Calculated properties

vdW-DF-cx run on monoclinic TiTe2S in #11 finished: computed bandgap energy = 0.00 eV
HSEsol run on rhombohedral PbAl2Br6 in #146 finished: computed bandgap energy = 3.20 eV
revTPSS run on trigonal Ti2TaSiC4 in #156, -2.4% strain along the [0001] axis, no transverse cell relaxation finished: computed bandgap energy = 0.00 eV
LDA run on orthorhombic iron diboride in #59 finished: computed bandgap energy = 0.00 eV